First-principles data

Formula  Symmetry  System  Theory  Remark  Result
Mg2Sc3Ni2  -  (110) film, thickness ≈ 11 Å, indices referred to the ordered cell, Cd substituted for the outermost Mg  HSEsol  -  D(E) averaged from about 0.2 eV below to about 0.2 eV above EF 0.600 states/eV per atom; near-EF spin polarization 10.15 %; max. atomic spin moment ms 0.577 μ_B
hexagonal Sc3Co2In4  No. 174  Rh dopant on a Co site (Rh_Co) (6-fold site), 1 out of 6  r2SCAN meta-GGA  -  substitution energy -1.53 eV
cubic MnFe2Al  No. 216  neutral vacant Mn site (Va_Mn), supercell of 32 atoms  HSE06 hybrid DFT  -  D(E) averaged from about 0.4 eV below to about 0.4 eV above EF 0.354 states/eV per atom; near-EF spin polarization -8.99 %; total magnetic moment per cell 19.86 μ_B; max. atomic spin moment ms 3.752 μ_B
(10-11)-oriented hexagonal HfCo6Si6 surface  No. 191  3.7 Å slab  r²SCAN+rVV10  -  surface energy γ 2.37 J/m^2
Cs4KH5  -  (11-20) film, thickness ≈ 9 Å, indices referred to the ordered cell, Rb substituted for the outermost Cs  r2SCAN meta-GGA  -  electron affinity 0.55 eV
TiCoPtAl  I-4m2  -  r2SCAN meta-GGA  doubtful: the average over energy may be far from the value at the Fermi level itself, and can even change the other way  D(E) averaged from about 0.4 eV below to about 0.4 eV above EF 0.521 states/eV per atom
PtCu8  I4/mmm  (001) surface, 7.3 Å film  mBEEF  doubtful  D(E) averaged from about 0.2 eV below to about 0.2 eV above EF 0.342 states/eV per atom
monoclinic MoTlOCl4  No. 5  sheet, 1 layer thick  DFT-LDA  doubtful  max. atomic spin moment ms 0.671 μ_B
β′-MoO3  No. 14  Ru dopant on a Mo site (Ru_Mo) (site 2 of 2), 1 out of 8  r²SCAN+rVV10  -  total magnetic moment per cell 2 μ_B; max. atomic spin moment ms 0.857 μ_B
CaPtH4  Immm  (100) surface, 11.6 Å film  r²SCAN+rVV10+SOC  -  surface energy γ 0.76 J/m^2
Mg4Mn3CdS4Te4  Cm  -  PBEsol+DMFT  -  maximum dynamically screened moment of a d shell in the paramagnetic state 4.832 μ_B; largest instantaneous d-electron local moment 4.850 μ_B
(001)-oriented orthorhombic PBr5 surface  No. 57  8.4 Å slab  HSE06 hybrid DFT  -  calculated Eg^dir 2.585 eV